HSE06 gives Hg₂Pb₃S₃Te₂ (space group I4̄m2) a heat of formation of -0.2 eV/atom. LDA predicts that Se₂Te₄V₃ (space group P3m1) (remark: doubtful: it includes the strain energy of another functional's geometry) has a heat of formation of -0.4 eV/atom.